Calculated properties

We ran r²SCAN+rVV10 on Hacac (enol) on bare GaN(101̄0) (non-dissociative adsorption, θ = 1.01 nm⁻²) (remark: at best metastable, as a reacted form is lower in r2SCAN+rVV10) and found that its shortest bond from adsorbate C to surface Ga is 2.08 Å, its shortest bond from adsorbate O to surface Ga is 1.94 Å, its shortest bond from adsorbate C to surface N is 1.55 Å, its shortest hydrogen bond (O-H···N, from the adsorbate's H to the acceptor) is 1.71 Å, its largest change in C-C bond length on adsorption is 0.201 Å and its largest change in C-O bond length on adsorption is 0.078 Å.